1. MnGa$_{2}$S$_{4}$ (P$\bar{3}$m1, trigonal): r2SCAN+rVV10 (remark: not the ground state) lowest optical phonon frequency at Γ (imaginary shown as negative) 42.28 cm⁻¹
2. SbSO (I4/mmm, tetragonal), +2% uniaxial strain along [110]: PBEsol lowest optical phonon frequency at Γ (imaginary shown as negative) -75.34 cm⁻¹
3. BaBi$_{2}$Al$_{2}$O$_{7}$ (R32, rhombohedral): r²SCAN lowest optical phonon frequency at Γ (imaginary shown as negative) 33.03 cm⁻¹
4. SnCo$_{3}$Ge$_{2}$ (P6/mmm, hexagonal): MACE-MPA-0 (machine-learned potential) lowest optical phonon frequency at Γ (imaginary shown as negative) 78.18 cm⁻¹
5. ordered SrSe$_{0.8}$Te$_{0.2}$ (Immm, orthorhombic), on the lattice of Ba5Se4Te: PET-OMat-S+D3(BJ) (machine-learned potential) lowest optical phonon frequency at Γ (imaginary shown as negative) 43.25 cm⁻¹
6. ordered SrAs$_{0.25}$P$_{2.75}$ (P1, triclinic), on the lattice of Ba4AsP11: HSE06 lowest optical phonon frequency at Γ (imaginary shown as negative) 44.60 cm⁻¹
7. CrHfWN$_{3}$ (P3m1, trigonal): HSE06 lowest optical phonon frequency at Γ (imaginary shown as negative) 111.8 cm⁻¹
8. B$_{2}$NP (P$\bar{4}$m2, tetragonal), at 4 GPa: vdW-DF3-opt2 lowest optical phonon frequency at Γ (imaginary shown as negative) 408.3 cm⁻¹
9. RuNi2Cu (P-6m2), +1% biaxial strain in the (11-20) plane, other dimensions held: PBEsol lowest optical phonon frequency at Γ (imaginary shown as negative) 93.08 cm⁻¹
10. MgYScAu$_{2}$ (I$\bar{4}$m2, tetragonal): HSE06 lowest optical phonon frequency at Γ (imaginary shown as negative) 70.47 cm⁻¹
11. Rb$_{6}$Au$_{4}$BrCl (I4/mmm, tetragonal): BEEF-vdW lowest optical phonon frequency at Γ (imaginary shown as negative) 17.30 cm⁻¹
12. Mg2ZrN2 (P-3m1), -2% uniaxial strain along [0001]: PET-OMat-S (machine-learned potential) lowest optical phonon frequency at Γ (imaginary shown as negative) 169.1 cm⁻¹
13. Ag$_{2}$GeTe$_{2}$S (Cmc2$_{1}$, orthorhombic), at 2 GPa: PET-OMat-S+D3(BJ) (machine-learned potential) lowest optical phonon frequency at Γ (imaginary shown as negative) 18.64 cm⁻¹
14. MgIrPtZn (F$\bar{4}$3m, cubic): PBEsol lowest optical phonon frequency at Γ (imaginary shown as negative) 133.3 cm⁻¹, electron-phonon mass enhancement parameter λ 0.123, electronic mean free path ℓ at 300 K 32.53 nm
15. B20 RuGe (P213), -3% uniaxial strain along [001]: WC lowest optical phonon frequency at Γ (imaginary shown as negative) 109.7 cm⁻¹
16. TiS (P$\bar{6}$m2, hexagonal), +1.5% shear strain between [1-100] and [0001]: HSE06 lowest optical phonon frequency at Γ (imaginary shown as negative) 336.5 cm⁻¹